| Formula | Symmetry | experimental value | Theory | K0 [GPa] |
|---|---|---|---|---|
| TlScF6 | R-3 | - | DFT-r2SCAN | 15 |
| tetragonal thallium monoselenide | - | bulk modulus = 26.8 GPa (TlSe type (TlSe I), polycrystal, 298 K, high-pressure X-ray diffraction) | r²SCAN+rVV10 | 31 |
| NbNi2 | Immm | - | DFT-r2SCAN | 207 |
| GdRh6SnB2 | P4/mmm | - | DFT-r2SCAN | 205 |
| BeAlVO4 | C2/m | - | DFT-PBE | 195 |
| EuCuSi | Pnma | - | DFT-r2SCAN | 68 |
| LiLaCu2P2 | P-3m1 | - | DFT-r2SCAN | 95 |
| Sr4Bi2O | I4/mmm | - | DFT-r2SCAN | 42 |
| layered Li2MnO3 | - | - | DFT-PBE | 113 |
| Ca3Pt2Cu2Si4 | Immm | - | DFT-r2SCAN | 96 |
| Cd3Si13P12Cl10 | P-3 | - | r²SCAN+rVV10 | 31 |
| AuMo2S4Br | Pmm2 | - | r²SCAN+rVV10 | 41 |